Simulation summary

We ran DFT (PBE) on Be3Os2Fe in P6_3/mmc and found that its volume is 10.1 Å³/atom.

When V5P3N in P6_3/mcm is calculated with r2SCAN meta-GGA, the volume is 11.4 Å³/atom.

We ran r2SCAN meta-GGA on Pd2AcAs2 in I4/mmm and found that its volume is 20.5 Å³/atom.

We ran r2SCAN meta-GGA on Ti8Co16Ga3Ge4C2 in Fmmm and found that its volume is 11.8 Å³/atom.

When Ba3GeCl2 in Pnma is calculated with HSEsol, the volume is 36.0 Å³/atom.

When MnCoLa2O6 in C2/m is calculated with r2SCAN+U, the volume is 11.8 Å³/atom.

We ran r2SCAN meta-GGA on Cr3Li5O8 in F222 and found that its volume is 8.3 Å³/atom.

When Ra5Ni5F29 in P1 is calculated with r2SCAN+U, the volume is 14.7 Å³/atom.

When WMnKBr6 in P222_1 is calculated with r2SCAN+U+rVV10, the volume is 31.9 Å³/atom.

When BeBrCl in Ima2 is calculated with HSE06 hybrid DFT, the volume is 31.8 Å³/atom.

We ran r2SCAN+U on PdNi2O4 in P4/mmm and found that its volume is 10.2 Å³/atom.

When Rh4ZrY3 in P4/mmm is calculated with r2SCAN meta-GGA, the volume is 19.4 Å³/atom.